DFT results

When Ca$_2$LaTaO$_6$ (010) (No. 12) (thickness t = 11.7 Å) is calculated with r2SCAN, the E$_{vac}$ − E$_{CBM}$ is 2.18 eV.
When Ni$_{10}$Au$_2$InCo$_3$ (No. 47) is calculated with PBEsol, the formation energy from the elements is 0.10 eV per atom.
We ran HISS on neutral $\mathrm{Na_{Zr}}$ in NaCuZr$_2$F$_{11}$ (No. 2) (periodic cell with 30 atoms) and found that its theoretical largest spacing between adjacent energy levels near the Fermi level is 3.844 eV, its theoretical occupied-unoccupied gap is 3.362 eV, its net spin magnetization integrated over the cell is 1 Bohr magnetons and its largest local magnetic moment (spin contribution) is 0.713 Bohr magnetons.
We ran PBEsol on a neutral Sb vacancy (4-fold site) in MgLa2Ni4Sb3 (P-4m2) (30-atom cell, from the pure elements) and found that its formation enthalpy is 3.88 eV.
When Sr$_2$CaAg$_6$ (No. 191) is calculated with PET-OMAD-S (machine-learned potential), the mean atomic volume is 24.5 Å3/atom.
When $\mathrm{Ba_{Ca}}$ in Ca$_2$Rh$_4$InGa$_3$ (No. 21) (1 out of 6) is calculated with PET-OMAD-S (machine-learned potential), the substitution energy E$_{sub}$ is 0.60 eV.
When neutral $\mathrm{V_{N}}$ (site 2 of 2) in Al$_2$NP (No. 156) (32 atoms per supercell, pure elements as reference) is calculated with r2SCAN+D3(BJ), the formation enthalpy is 4.58 eV.
We ran PBE0 on Cs$_3$Rb$_2$CuSb$_2$ (No. 166) and found that its theoretical energy band gap is 2.15 eV.
We ran PBEsol on CsRb2TaS2Se2 (Fmm2) and found that its CBM effective mass is 1.07 m0.
When $\mathrm{Br_{O}}$ (next to 1 W) in wolframite-type magnesium tungsten oxide (1 out of 16) is calculated with LDA, the net spin magnetization integrated over the cell is 1 Bohr magnetons and the largest local magnetic moment (spin contribution) is 0.671 Bohr magnetons.
We ran HISS on a neutral In-on-Sc antisite (site 1 of 4) in Sc7InN8 (Pmmm) (32-atom cell) and found that its theoretical largest spacing between adjacent energy levels near the Fermi level is 2.129 eV and its theoretical occupied-unoccupied gap is 2.129 eV.
When neutral $\mathrm{V_{Ge}}$ in Ba$_4$Ga$_3$Ge (No. 25) (periodic cell with 32 atoms) is calculated with PBEsol, the D(E) averaged from about 0.4 eV below to about 0.4 eV above E$_F$ is 0.948 states/eV per atom.
When wurtzite BP (P63mc) is calculated with r2SCAN, the unit-cell edge length a is 3.188 Å and the c lattice constant is 5.290 Å.
We ran r2SCAN+rVV10 on MoBrCl$_3$ (No. 12) and found that its bulk modulus K is 21 GPa.
We ran PBEsol on a (100)-oriented film of SrMg$_2$Ir$_2$ (~11 Å thick, indexed on the ordered crystal's axes, outermost Ir replaced by Co) and found that its electron work function is 3.38 eV.
We ran r2SCAN on Fe$_3$Co$_4$NiB$_4$ (No. 8) and found that its unit-cell edge length a is 7.085 Å, its cell length b is 4.153 Å and its c lattice constant is 7.174 Å.